First-principles data

Within mBEEF, Si3Ge5 (space group Amm2) is found to have a computed smallest direct gap of 0.873 eV. Within WC, Ru2Ge3 (space group P-4c2) (at 12 GPa) is found to have a computed smallest direct gap of 0.278 eV. Experiment gives Ru2Ge3 (high-temperature, P-4c2) at ambient pressure a band gap of 0.34 eV (thermal gap). KInO2 (space group R-3m) was studied in PBEsol+D3, where its computed smallest direct gap equals 2.448 eV. Within vdW-DF-C09, 2H-BaNiO₃ (space group P6₃/mmc) is found to have a computed smallest direct gap of 1.069 eV. Within GLLB-SC, BBr₃ (space group P6₃/m) (at 4 GPa) is found to have a computed smallest direct gap of 5.672 eV. zincblende CdTe (space group F4̄3m) (+4.5% uniaxial strain along [110]) was studied in DFT (LDA), where its computed smallest direct gap equals 0.542 eV. In the lab, unstrained CdTe (zincblende, F-43m) shows a band gap of 1.49 eV (298 K, direct). CdInPSe (space group R3m) was studied in mBJ, where its computed smallest direct gap equals 1.588 eV. Ag₂B₂TeS₂Se (space group C2) (+2.4% biaxial strain in the (001) plane) was studied in RS-DDH, where its computed smallest direct gap equals 2.214 eV. CdPb3SSeTe2 (space group Cm) was studied in hybrid DFT (HSE06), where its computed smallest direct gap equals 1.321 eV and its harmonic mean of the directional hole effective masses equals 0.150 m₀. ordered Cs₀.₂₅K₀.₇₅H (space group I4/mmm) was studied in r2SCAN+D3(BJ), where its computed smallest direct gap equals 2.914 eV. Within HSE06+D3, Se₅S₃ (space group P1) (at 4 GPa) is found to have a computed smallest direct gap of 2.145 eV. HfS₂ (space group R3̄m) (at 0.5 GPa) was studied in DD-r2SCANH, where its computed smallest direct gap equals 3.070 eV.